Within DFT (r2SCAN), (111) cleavage through a layer of substitutional Au on Rh sites in Rh (Fm-3m, no. 225) (1 Au per 4 primitive in-plane unit cells (planar density 4.0 × 10¹⁴ cm⁻²), electrically neutral cell, fracture plane between layers 2.19 Å apart, Au inside the crystal before fracture) (remark: r2SCAN probably overstates the clean faces' magnetism) is found to have a q_Bader(Au) of -0.24 e, a closest Au-Rh contact of 2.687 Å and an expansion perpendicular to the sheet of 0.10 Å.

Within DFT (r2SCAN), Au diffusion by exchange with a vacancy in NiSi2 (Fm-3m, no. 225) (substituting for Si, as a complex with a vacant Si site) is found to have a Bader charge of Au in the lowest-energy configuration of -0.68 e, a magnetic moment of the gold atom in the minimum-energy configuration of 0 μB, a ΔV_rel (ground state) of -6.3 Å3, a shortest Au-Ni distance in the lowest-energy state of 2.54 Å and a shortest Au-Si distance in the lowest-energy state of 2.63 Å.